Simulation summary

r2SCAN gives orthorhombic Ca$_2$AuSn$_3$ intermetallic [Fmmm] a real part of the dielectric function at 633 nm of 8.7 and an ε$_2$ at 633 nm of 27.
r2SCAN gives hexagonal nickel zirconium silicide (Ni$_2$ZrSi) [P6$_3$/mmc] a real part of the dielectric function at 633 nm of 9.2 and an ε$_2$ at 633 nm of 13.
r2SCAN predicts that monoclinic strontium aluminum germanide (Sr$_2$AlGe) [P2$_1$/m] has a real part of the dielectric function at 633 nm of 5.5 and an ε$_2$ at 633 nm of 15.
r2SCAN predicts that CrRh2Pd [R-3m] has a real part of the dielectric function at 633 nm of -15 and an ε$_2$ at 633 nm of 30.
r2SCAN gives HfZr6In5 [P2/m] a real part of the dielectric function at 633 nm of 0.30 and an ε$_2$ at 633 nm of 19.
r2SCAN predicts that rhombohedral platinum gold silicide (Pt$_2$AuSi$_4$) [R$\bar{3}$m] has a real part of the dielectric function at 633 nm of -3.1 and an ε$_2$ at 633 nm of 18.
r2SCAN predicts that trigonal Ti$_8$In$_4$BN$_3$ [P$\bar{3}$m1] has a real part of the dielectric function at 633 nm of 3.5 and an ε$_2$ at 633 nm of 20.
r2SCAN gives orthorhombic Mg$_3$Pt$_5$ intermetallic [Pbam] a real part of the dielectric function at 633 nm of -9.0 and an ε$_2$ at 633 nm of 23.
r2SCAN predicts that Mg3Pd12Sb [P4/mmm] has a real part of the dielectric function at 633 nm of -5.4 and an ε$_2$ at 633 nm of 21.
r2SCAN gives orthorhombic calcium rhodium boride (Ca$_3$Rh$_8$B$_6$) [Fmmm] a real part of the dielectric function at 633 nm of 2.0 and an ε$_2$ at 633 nm of 16.
r²SCAN+rVV10 gives tetragonal barium thallium antimonide (BaTl$_2$Sb) [P4mm] a real part of the dielectric function at 633 nm of 11 and an ε$_2$ at 633 nm of 20.
r2SCAN predicts that VRh6Ga [P4/mmm] has a real part of the dielectric function at 633 nm of -19 and an ε$_2$ at 633 nm of 57.
r2SCAN gives hexagonal iridium zinc silicide (IrZn$_2$Si) [P6$_3$/mmc] a real part of the dielectric function at 633 nm of 7.0 and an ε$_2$ at 633 nm of 11.
r2SCAN gives B2 ScRh a real part of the dielectric function at 633 nm of -6.8 and an ε$_2$ at 633 nm of 11.
r2SCAN gives orthorhombic Ca$_3$Au$_9$In$_2$ intermetallic [Immm] a real part of the dielectric function at 633 nm of -14 and an ε$_2$ at 633 nm of 13.
r2SCAN gives trigonal yttrium platinum oxide (YPt$_2$O$_6$) [P$\bar{3}$1m] a real part of the dielectric function at 633 nm of 5.3 and an ε$_2$ at 633 nm of 0.44.
r2SCAN gives orthorhombic lithium palladium silver hydride (LiPd$_2$AgH$_2$) [Cmmm] a real part of the dielectric function at 633 nm of 3.1 and an ε$_2$ at 633 nm of 12.
r2SCAN predicts that Au2InBi [Pm] has a real part of the dielectric function at 633 nm of -25 and an ε$_2$ at 633 nm of 24.
r2SCAN predicts that hexagonal Ti$_4$GeC$_2$Sb [P$\bar{6}$m2] has a real part of the dielectric function at 633 nm of 1.6 and an ε$_2$ at 633 nm of 16.
r2SCAN predicts that hexagonal SrHfZn$_4$ intermetallic [P6/mmm] has a real part of the dielectric function at 633 nm of 3.0 and an ε$_2$ at 633 nm of 18.
r2SCAN gives LaMg2Au2Sn2 [R-3m] a real part of the dielectric function at 633 nm of 7.7 and an ε$_2$ at 633 nm of 23.
r2SCAN gives orthorhombic MgCu$_5$Au$_6$ intermetallic [Immm] a real part of the dielectric function at 633 nm of -11 and an ε$_2$ at 633 nm of 5.5.
r²SCAN+rVV10 gives rhombohedral barium hafnium sulfide (BaHf$_4$S$_8$) [R$\bar{3}$m] a real part of the dielectric function at 633 nm of 4.6 and an ε$_2$ at 633 nm of 0.17.
r2SCAN predicts that cubic hafnium zinc nitride (Hf$_3$Zn$_3$N) [Fd$\bar{3}$m] has a real part of the dielectric function at 633 nm of 0.38 and an ε$_2$ at 633 nm of 20.